Calculated properties

We ran transition-state theory on HSE06-D3(BJ)//r2SCAN+rVV10 on the reaction O-H* + Hf(NMe2)4 → O-Hf(NMe2)3* + HNMe2 (Hf(NMe2)4 = tetrakis(dimethylamido)hafnium) at a full inhibitor layer of isopropanol (bound by iPrOH + OH* → C3H7O* + H2O; 5.0 per nm²) on amorphous HfO2 with 6.7 OH per nm² (1.19 nm² cell, gas at 10 Pa) (remark: not checked against measurements; from a constrained structure, not a true saddle; one patch of a glass that a learned potential made; with estimated vibrations) and found that its log10 of the rate constant from the adsorbed state in s⁻¹ at 250 °C is -32.0.